[MS-PBEl] MgLu₂SiO₆ [I4/m, No. 87]: calculated E_g^dir = 4.324 eV
[PBEsol] lanthanum aluminum fluoride (LaAlF₆) [R3̄, No. 148]: lowest zone-center optical phonon frequency (negative if imaginary) = 33.72 cm-1, mean electronic dielectric constant ε_∞ = 2.013, orientationally averaged refractive index in the long-wavelength limit = 1.419, n_e − n_o = 0.001
[HSE06] copper indium aluminum sulfide (Cu₂InAlS₄) [I4̄2m, No. 121], cell parameters taken from Cu₂GaAlS₄: calculated band gap = 2.07 eV
[vdW-DF-cx] Hf₂Zr₂S₅Te₃ [Pm, No. 6]: electronic density of states near the Fermi level (within about 0.4 eV) = 0.182 states/eV per atom